Calculated properties

When Cu3Ag3Sn2Sb2 (Pm) is calculated with DFT-PBEsol (remark: doubtful: the cell and its end members may not have kept one structure), the alloy formation enthalpy from the P21/m parent compounds Ag3SnSb and Cu3SnSb is 20.18 meV per atom.